First-principles data

Compound	System	Method	Remark	Common logarithm of the reaction probability per surface collision from the gas phase at 300 °C, layer blocking not included
reaction Ru(EtCp)2* → Ru(cyclo[C(CHCH3)CHCHCHCH])(EtCp)* + H* on Ru(0001) precovered with 7.5 CO per nm²	slab area 1.59 × 10⁻¹⁴ cm² per cell	harmonic transition-state theory on optB88-vdW//rev-vdW-DF2	the same calculation in rev-vdW-DF2 missed its lab check on clean surfaces' barriers; any barrier to entering the layer is left out; may be too fast, as any rise to the separated fragments isn't counted	0.0
Al(CH3)3(a) → Al(CH3)2(a) + CH3(a) on chlorine-precovered molybdenum (110) at 8.0 Cl nm⁻²	slab area 1.12 × 10⁻¹⁴ cm² per cell	harmonic transition-state theory on RPBE//rev-vdW-DF2	the saddle has no imaginary mode on a rigid slab; the layer rearranges into a higher form than its reference, and a lower one may exist; may be too fast, as any rise to the separated fragments isn't counted	-25.6
elementary step Ir(acac)3* → Ir(CH3C(O)CC(CH3)O)(acac)2* + H* on Ir(211) with 5.5 NH nm⁻² preadsorbed	1.82 nm² cell, acac: acetylacetonate	harmonic transition-state theory on rev-vdW-DF2	this method missed its lab check on clean surfaces' barriers; the layer rearranges into a higher form than its reference, and a lower one may exist; the search may have missed a lower arrangement of the layer; any barrier to entering the layer is left out; may be too fast, as any rise to the separated fragments isn't counted	-3.6
the reaction Si3H8* → SiH3SiH2SiH2* + H* on Ni/Si-terminated NiSi(111) precovered with 6.9 Cl per nm²	1.16 nm² cell	harmonic transition-state theory on r2SCAN+rVV10//rev-vdW-DF2	the same calculation in rev-vdW-DF2 missed its lab check on clean surfaces' barriers; any barrier to entering the layer is left out	-1.9
reaction AlH3(N(CH3)3)* → AlH3* + N(CH3)3* on Al/Sc-terminated Al3Sc(111) precovered with 2.5 Me-amd per nm²	2.03 nm² cell, Me-amd: N,N'-dimethylacetamidinate	harmonic transition-state theory on rev-vdW-DF2	this method missed its lab check on clean surfaces' barriers; the layer rearranges into a higher form than its reference, and a lower one may exist; only an estimate, as no saddle converged; may be too fast, as any rise to the separated fragments isn't counted	0.0
H loss from adsorbed CH3CH2I to give CH2CH2I* and H* on Rh(111) after preadsorption of 1.9 C5H5 per nm²	slab area 1.57 × 10⁻¹⁴ cm² per cell	harmonic transition-state theory on r2SCAN+rVV10//rev-vdW-DF2	the same calculation in rev-vdW-DF2 missed its lab check on clean surfaces' barriers; any barrier to entering the layer is left out; only an estimate, as no saddle converged; the slab's lower magnetic state isn't used; further bonds break past the saddle	0.0